Simulation summary

Crystal & Space group & Method & Volume [Å³ per atom] \\
\hline
ZrAl & Pnma & PET-OMat-S (machine-learned potential) & 19.5 \\
HfTe4 & P4/mcc & vdW-DF-cx & 31.1 \\